DFT results

Calculations on the reaction CH3CNHCH2* → CH3CNCH2* + H* on Ni-terminated δ-Ni2Si(100) (axes b < a < c) with rev-vdW-DF2 (remark: not checked against measurements) yield a reaction energy at infinite separation of the adsorbed species of 0.27 eV.
Calculations on the step in which adsorbed CHCHCHCHCHC and adsorbed O react to give adsorbed CCHCHCHCHC and adsorbed OH on Rh(111) with rev-vdW-DF2 (remark: not checked against measurements) yield a reaction energy at infinite separation of the adsorbed species of 0.10 eV.
With HSE06-D3(BJ)//r2SCAN+rVV10, we obtain for the reaction O-H* + Hf(MeCp)2Me(OMe) → O-Hf(MeCp)2Me* + MeOH (Hf(MeCp)2Me(OMe) = methoxo(methyl)bis(methylcyclopentadienyl)hafnium) at a full inhibitor layer of (dimethylamino)trimethylsilane (bound by SiMe3(NMe2) + H* → SiC3H9* + C2H7N; 2.8 per nm²) on amorphous SiO$_{2}$ surface with an OH density of 4.1 nm⁻² (1.45 nm² supercell) (remark: not checked against measurements; one patch of a glass that a learned potential made; the slab has a lower form) a ΔE$_{r}$ for non-interacting reactants going to non-interacting products of 1.58 eV.
Calculations on the dissociation step *CCCC → *CCC + *C on the (211) facet of Ir with optB88-vdW//rev-vdW-DF2 (remark: not checked against measurements) yield a reaction energy at infinite separation of the adsorbed species of -0.28 eV.
Calculations on the reaction O-H* + O-GaMe2* → (O)2GaMe* + CH4 (later ligand exchange; following O-H* + GaMe3 → O-GaMe2* + CH4; the grafted Ga is bonded to one O and one OH of the surface) on hydroxylated β-Ga$_{2}$O$_{3}$(010) surface (5.8 terminal OH nm⁻², 5.8 bridging OH nm⁻²) (1.37 nm² surface cell) with rev-vdW-DF2//r2SCAN+rVV10 (remark: not checked against measurements) yield an E$_{rxn}$ to fully separated products of -0.26 eV, a reaction energy to infinitely separated products (best site among those sampled) of -0.41 eV, a reaction energy to the adsorbed products, before desorption of -0.50 eV and a desorption energy E$_{des}$ (gaseous product) of 0.24 eV.
With optB88-vdW//r2SCAN+rVV10, we obtain for the reaction O-H* + HfCp2Me2 → O-Hf(C5H5)Me2* + CpH (HfCp2Me2 = bis(cyclopentadienyl)dimethylhafnium) at a full inhibitor layer of acetic acid (bound by AcOH + OH* → C2H3O2* + H2O; 6.7 per nm²), less one molecule per cell, on amorphous HfO$_{2}$ surface with an OH density of 6.7 nm⁻² (1.19 nm² supercell) (remark: not checked against measurements; a surface atom is drawn up, over an unknown barrier; one patch of a glass that a learned potential made) a final-state energy with products adsorbed, relative to reactants at infinite separation of -0.92 eV and a ΔE$_{r}$ for non-interacting reactants going to non-interacting products of -0.47 eV.
With r2SCAN+rVV10, we obtain for the reaction BuSH → SBu* + H* (by S-H scission; BuSH = butanethiol) on bare Cu(100) (1.01 nm² cell) (remark: not checked against measurements) a ΔE$_{rxn}$ (separated reactants → adsorbed products, surface annealed) of -2.46 eV.
Calculations on the decomposition of adsorbed cyclo[C(CH$_{2}$CH$_{3}$)(SiI$_{3}$)CHCHCHCH] to adsorbed cyclo[C(CH$_{2}$CH$_{3}$)(SiI$_{2}$)CHCHCHCH] and adsorbed I on Si-terminated IrSi(011) (cell axes b < a < c) with rev-vdW-DF2 (remark: not checked against measurements) yield a reaction energy at infinite separation of the adsorbed species of -2.30 eV.
Calculations on the reaction Mo(CH$_{2}$CHCH$_{2}$)* + H* → Mo* + CH$_{3}$CHCH$_{2}$* on Mo(321) with r2SCAN+rVV10//rev-vdW-DF2 (remark: this method puts whole depositions too far uphill) yield a reaction energy at infinite separation of the adsorbed species of 0.92 eV.
Calculations on the step in which adsorbed CCH$_{2}$CH$_{2}$CCCHCHC and adsorbed O react to give adsorbed CCHCH$_{2}$CCCHCHC and adsorbed OH on Ru(0001) with rev-vdW-DF2 (remark: not checked against measurements) yield a reaction energy at infinite separation of the adsorbed species of 0.59 eV.
Calculations on SiH$_{3}$I(ads) → SiH$_{3}$(ads) + I(ads) on CoSi(100) with mixed Co/Si termination with RPBE//rev-vdW-DF2 (remark: not checked against measurements) yield a reaction energy at infinite separation of the adsorbed species of -0.07 eV.
With RPBE//rev-vdW-DF2, we obtain for CHOH(ads) → HCO(ads) + H(ads) on TiN(100) with mixed N/Ti termination (remark: not checked against measurements) a reaction energy at infinite separation of the adsorbed species of -0.09 eV.
Calculations on the reaction Mo(cht)(CO)3 → C10H7MoO3* + H* (by C-H scission; Mo(cht)(CO)3 = tricarbonyl(cycloheptatriene)molybdenum) at a full inhibitor layer of trimethoxy(propyl)silane (bound by Si(nPr)(OMe)3 → SiC5H13O2* + CH2O* + ½ H2; 2.0 per nm²) on pristine W(110) (1.48 nm² supercell) with rev-vdW-DF2//r2SCAN+rVV10 (remark: not checked against measurements; a product has no bond to the surface, and might desorb; the inhibitors move aside, over an unknown barrier) yield a final-state energy with products adsorbed, relative to reactants at infinite separation of -0.34 eV.
With r2SCAN+rVV10//rev-vdW-DF2, we obtain for dissociation of adsorbed CH$_{3}$CH(CH$_{3}$)NCH into CH$_{3}$C(CH$_{3}$)NCH* and H* on Si-terminated CoSi$_{2}$(111) (remark: not checked against measurements) a reaction energy at infinite separation of the adsorbed species of 0.32 eV.
Calculations on the reaction N-SiH3* + NH2 → N-SiH2* + NH3 (hydrogen abstraction by a radical; following N-H* + SiH3(NiPr2) → N-SiH3* + HNiPr2; the grafted Si is bonded to one NH of the surface) on β-Si$_{3}$N$_{4}$(0001) surface with 6.0 NH$_{2}$/nm² and 6.0 NH/nm² (1.50 nm² supercell) with rev-vdW-DF2//r2SCAN+rVV10 (remark: not checked against measurements) yield a final-state energy with the by-product desorbed, referenced to the isolated reactants of -1.03 eV, a reaction energy from isolated reactants to adsorbed products (before desorption) of -1.22 eV and a desorption energy of the gaseous byproduct of 0.19 eV.
Calculations on the reaction SiH2Cl* + H* → SiH2* + HCl(g) (elimination from an adsorbed fragment; the group's Cl leaves with the other site's H) at two bonded surface atoms (Ge-SiH2Cl and Ge-H) on otherwise H-saturated Ge(110) (1.36 nm² surface cell) with r2SCAN+rVV10 (remark: not checked against measurements; other bonds change too) yield an E$_{rxn}$ to fully separated products of 2.50 eV, a reaction energy to the adsorbed products, before desorption of 2.17 eV and a desorption energy E$_{des}$ (gaseous product) of 0.33 eV.